First-principles data

the aqueous oxidation of the Si-Si bond of SiF-Si across the dimer of a nine-atom cage cut from Si(100) and capped with H (a cluster model of silicon) by HO2⁻ (3 further explicit waters, etchant at 1 mol/L, multistep oxidation) was studied in ωB97M-V/SMD//B3LYP-D4 (remark: this method missed its lab check), where its Gibbs energy of the intermediate relative to the separated reactants (adduct, 25 °C) equals -19.8 kJ/mol and its Gibbs energy of the second transition state relative to the separated reactants (Si-O forms, Si-Si breaks, O-O breaks and H transfer, 25 °C) equals -0.7 kJ/mol.
Within ωB97M-V/SMD//B3LYP-D4, H<sub>3</sub>PO<sub>4</sub>-induced Si–Si bond scission in the silicon model cluster Si(SiH<sub>3</sub>)F<sub>2</sub>–SiH<sub>3</sub> in the aqueous phase (1 M etchant, 3 more waters treated explicitly, associative channel) (remark: this method missed its lab check) is found to have a Gibbs energy of the intermediate relative to the separated reactants (adduct, 25 °C) of 13.8 kJ/mol.
Within r2SCAN-D4/SMD//B3LYP-D4, the aqueous cleavage of the Si-O bond of SiF-O at a corner of the cube Si8O12, whose other corners bear H (a cluster model of SiO2) by H3PO4 (1 M etchant, 3 more waters treated explicitly, associative channel) (remark: this method missed its lab check) is found to have a Gibbs energy of the intermediate relative to the separated reactants (adduct, 25 °C) of 49.0 kJ/mol and a Gibbs energy of the second transition state relative to the separated reactants (Si-O breaks and 2 H transfers, 25 °C) of 60.3 kJ/mol.
the aqueous oxidation of the Si-Si bond of Si(OSiH3)(SiH3)(OH)-SiH3 (a cluster model of silicon with oxygen) by peracetic acid (multistep oxidation in 1 M etchant with 3 extra explicit solvent waters) was studied in PBE0-D3(BJ)/SMD//B3LYP-D4 (remark: this method missed its lab check), where its Gibbs energy of the intermediate relative to the separated reactants (adduct, 25 °C) equals 61.7 kJ/mol and its Gibbs energy of the second transition state relative to the separated reactants (Si-O forms, Si-Si breaks and O-O breaks, 25 °C) equals 71.2 kJ/mol.
H<sub>3</sub>O⁺-assisted cleavage of the V–O bond by HF in water for the VO(OH)<sub>2</sub>-OVO(OH)<sub>2</sub> cluster model of V<sub>2</sub>O<sub>5</sub> (via initial addition of the incoming ligand to the metal, 1 M etchant as a preformed complex, 3 added explicit waters) was studied in ωB97M-V/SMD//B3LYP-D4 (remark: this method missed its lab check; includes the metal's uptake of water; the metal may hold too few waters; forms with a further bridge, which can be much lower, were left out), where its Gibbs energy of the intermediate relative to the separated reactants (with the bond whole and a new group other than water on the metal, 25 °C) equals 11.0 kJ/mol.
the Ga–O bond-breaking reaction of the Ga<sub>2</sub>O<sub>3</sub> model cluster Ga(OH)<sub>2</sub>(H<sub>2</sub>O)-OGa(OH)<sub>2</sub>(H<sub>2</sub>O) with AcOH in water (pathway with the entering group first bound to the metal, at 1 M etchant with 3 more explicit waters) was studied in ωB97M-V/SMD//B3LYP-D4 (remark: this method missed its lab check; includes the metal's uptake of water; the metal may hold too few waters; forms with a further bridge, which can be much lower, were left out), where its Gibbs energy of the intermediate relative to the separated reactants (with the bond whole and a new group other than water on the metal, 25 °C) equals -31.6 kJ/mol and its Gibbs energy of the product complex relative to the separated reactants (25 °C) equals -7.7 kJ/mol.
the reaction of aqueous HF<sub>2</sub>⁻ with Si(SiH<sub>3</sub>)<sub>3</sub>-Br (a cluster model of Si after halogen etching) that breaks the Si-Br bond (no extra explicit H2O, [etchant] = 1 M, associative mechanism) was studied in ωB97M-V/C-PCM//B3LYP-D4 (remark: this method missed its lab check; with so few waters the separated reactants lie too high, so the etchant seems too reactive), where its Gibbs energy of the intermediate relative to the separated reactants (adduct, 25 °C) equals -41.8 kJ/mol and its Gibbs energy of the product complex relative to the separated reactants (25 °C) equals -50.5 kJ/mol.